Computed values

Compound & Space group & Functional & Remark & B/G & Longitudinal wave speed c$_{L}$ [km/s] & S-wave velocity V$_{S}$ [km/s] & Average sound velocity [km/s] & Debye characteristic temperature [K] & Minimum lattice thermal conductivity κ$_{min}$ [W/mK] \\
\hline
Ti2Pd2InBi & I-42d & DFT-r2SCAN & - & 2.76 & 4.51 & 2.23 & 2.50 & 273 & 0.67 \\
GaPtF$_{6}$ & P$\bar{1}$, No. 2 & DFT-r2SCAN & - & 1.48 & 3.59 & 2.14 & 2.37 & 305 & 0.82 \\
GaLa$_{2}$Si$_{3}$ & Imm2, No. 44 & DFT-r2SCAN & metallic, and in good metals electrons carry most of the heat & 1.66 & 5.17 & 2.99 & 3.32 & 352 & 0.79 \\
SrB2S4 & Cccm & DFT-r2SCAN & - & 1.68 & 5.50 & 3.17 & 3.52 & 388 & 0.91 \\
V$_{2}$MnSe$_{4}$ & C2/m, No. 12 & DFT-r2SCAN & - & 1.68 & 4.58 & 2.64 & 2.93 & 321 & 0.74 \\
SrRuAsF & P4/nmm & DFT-r2SCAN & metallic, and in good metals electrons carry most of the heat & 1.86 & 4.74 & 2.65 & 2.95 & 333 & 0.80 \\
ScHf3N2 & P-3m1 & DFT-r2SCAN & metallic, and in good metals electrons carry most of the heat & 2.08 & 4.91 & 2.66 & 2.97 & 353 & 0.91 \\
Ni$_{5}$Sc$_{6}$ & Immm, No. 71 & DFT-r2SCAN & metallic, and in good metals electrons carry most of the heat & 2.47 & 5.48 & 2.81 & 3.15 & 366 & 0.94 \\